Calculated properties

| crystal | symmetry | theory | result |
|---|---|---|---|
| CoO6RhY2 | P21/c | r²SCAN+U | Vzz at the Y nucleus -7.39 ×10²¹ V/m²; electric field gradient asymmetry η at the yttrium nucleus 0.34; Vzz at the Co nucleus -2.04 ×10²¹ V/m²; electric field gradient asymmetry η at the cobalt nucleus 0.72; magnitude of CQ(Co) 20.7 MHz; highest ν_NQR(Co) 4.20 MHz |
| Br6LiPtRb | P312 | r²SCAN+rVV10 | ⟨q_Bader⟩(Rb) 0.87 e; ⟨q_Bader⟩(Li) 0.90 e; ⟨q_Bader⟩(Pt) 0.70 e; ⟨q_Bader⟩(Br) -0.41 e |